MgCdZnSe3 (P6_3mc, No. 186), (10-10) surface plane, film 10.8 angstroms in thickness by r2SCAN+D3(BJ) -> computed band-gap energy 2.08 eV
ZnSnSCl2 (Cmcm, No. 63) by DSH -> computed band-gap energy 3.54 eV
Sc2PdAu (P4/mmm), (110) surface, 4.7 Å film by HSE06 -> computed band-gap energy 0.00 eV
PbCd2ZnSe4 (Cm, No. 8) by HSEsol -> computed band-gap energy 0.83 eV